Calculated properties

r2SCAN+rVV10 predicts that the band of the O-C stretch of CH3 bonded to O (one mode per cell) at the reacting site after the step O-HfCl3* + MeOH → O-HfCl2(OMe)* + HCl (earlier: HfCl4 binds at O-H and loses Cl as HCl) on SiO<sub>2</sub>(101) (α-cristobalite, 4.9 single silanols/nm²) (1.6 nm² cell) (remark: such values missed their lab check in r2SCAN+rVV10; the product may have lower forms) has a wave number (harmonic) of 1119 cm⁻¹ and a harmonic wavenumber with deuterium substituted for hydrogen of 1122 cm⁻¹.
PBEsol gives the band of the Si-H stretch of SiH bonded to three Si (2 modes per cell) beside the reacting site before the step BH3(g) → BH2* + H* (at two bonded surface atoms (bare Si and bare Si)) on Si(110) surface with all other sites capped by H (1.3 nm² cell) an intensity-weighted centroid of the harmonic frequencies of 2072 cm⁻¹.
r2SCAN+rVV10 predicts that the band of the O-H stretch of weakly hydrogen-bonded OH bonded to Hf and two La (one mode per cell) at the reacting site before the step O-HfCl3* + H2O → O-HfCl2(OH)* + HCl (earlier: HfCl4 binds at O-H and loses Cl as HCl) on hydroxylated hexagonal La<sub>2</sub>O<sub>3</sub>(0001) with 10.0 × 10¹⁴ OH per cm² (1.2 nm² cell) (remark: such values missed their lab check in r2SCAN+rVV10; one of several forms of this termination) has a wave number (harmonic) of 3696 cm⁻¹ and a harmonic wavenumber with deuterium substituted for hydrogen of 2688 cm⁻¹.
r2SCAN+rVV10 gives the band of the Ru-C stretch of CH bonded to two C and Ru (mixed with the antisymmetric Hf-O stretch of O bonded to three Hf and Ru; symmetric Hf-O stretch of O bonded to two Hf and Ru; one mode per cell) at the reacting site after the step O-H* + RuCp2 → O-Ru(C5H5)* + CpH on hydroxylated m-HfO<sub>2</sub>(-111) surface (OH coverage: 2.3 nm⁻² terminal, 2.3 nm⁻² bridging) (1.3 nm² cell) (remark: such values missed their lab check in r2SCAN+rVV10; the product may have lower forms; less sure, as it couples to atoms that were held) a wave number (harmonic) of 448 cm⁻¹ and a harmonic wavenumber with deuterium substituted for hydrogen of 444 cm⁻¹.
RPBE at r2SCAN's lattice gives interstitial H next to interstitial H in alpha-SnO [P4/nmm] (charge +2, C1 symmetry, local vibrational mode: the 2nd highest of 6, mainly a stretch of O-H) (remark: the structure may be metastable in r2SCAN) a wave number within the harmonic approximation of 3224 cm⁻¹.
PBEsol at r2SCAN's lattice gives Ti on Si's site next to interstitial N in 4H-SiC [P63mc] (4H polytype, charge 0, Cs symmetry, local vibrational mode: the 2nd highest of 2, mostly of atoms other than the defect's N, in a phonon gap) (remark: its lab check passed, but had no case like this) a wave number within the harmonic approximation of 660 cm⁻¹.
r2SCAN+rVV10 gives a gain peak (mostly the antisymmetric C-H stretch of CH3 bonded to C) in the infrared difference spectrum (after less before, reacting groups only, field normal to the surface, 20 cm-1 line width) of the step N-H* + Ru(EtCp)(dmpd) → N-Ru(EtCp)* + Hdmpd (dmpd = 2,4-dimethylpentadienyl) on (0001)-oriented β-Si<sub>3</sub>N<sub>4</sub> with 6.0 NH<sub>2</sub> and 6.0 NH surface species per nm² (1.5 nm² cell) (remark: such values missed their lab check in r2SCAN+rVV10; the product may have lower forms) a wave number (harmonic) of 3100 cm⁻¹.
r²SCAN predicts that a defect pair of interstitial H and a vacancy on the P sublattice in zincblende GaP (charge -1, Cs symmetry, local vibrational mode: the 2nd highest of 3, a bend or wag of H across its bond to Ga) has a wave number within the harmonic approximation of 605 cm⁻¹, a harmonic wavenumber for a supercell of 64 lattice sites with single-k-point sampling of 635 cm⁻¹ and a wavenumber ν̃ in the harmonic approximation for ²H on the defect's H site of 452 cm⁻¹.